DFT results

When ZrV2O7 (Pa-3) is measured, the density is 3.0223 g/cm³ (cubic, ceramic, 300 K, XRD Rietveld refinement). With r2SCAN, we obtain for cubic ZrV₂O₇ in #205 a density of 2.86 g/cm³, an energy above competing phases of -35 meV/atom and a cohesive energy of 6.38 eV/atom.
Calculations on Mg₂NbN₃ in #15 with r2SCAN+rVV10 yield a density of 4.17 g/cm³, an energy above competing phases of -151 meV/atom and a cohesive energy of 5.41 eV/atom.
Calculations on MgMoO4 in P-1 with r2SCAN yield a density of 4.68 g/cm³, an energy above competing phases of 6 meV/atom and a cohesive energy of 5.60 eV/atom.
As measured, LiGaGe2Se6 (orthorhombic, Fdd2) has a density of 4.384 g/cm³ (93 K, X-ray density). With r2SCAN, we obtain for LiGaGe2Se6 in Cc a density of 4.25 g/cm³, an energy above competing phases of 12 meV/atom and a cohesive energy of 3.33 eV/atom.
With r2SCAN+rVV10, we obtain for K3ScV2O8 in P-3m1 a density of 3.13 g/cm³, an energy above competing phases of -34 meV/atom and a cohesive energy of 5.64 eV/atom.
With r2SCAN, we obtain for Ti3GaC4 in Pm-3m a density of 5.29 g/cm³, an energy above competing phases of 421 meV/atom, a cohesive energy of 6.23 eV/atom and a states at Fermi level of 0.26 per eV per atom.
With r2SCAN, we obtain for K₃Mn₂O₈ in #166 a density of 2.95 g/cm³, an energy above competing phases of -18 meV/atom and a cohesive energy of 4.17 eV/atom.
Calculations on YCl in #166 with r2SCAN+D4 yield a density of 3.67 g/cm³, an energy above competing phases of 40 meV/atom and a states at Fermi level of 0.57 per eV per atom.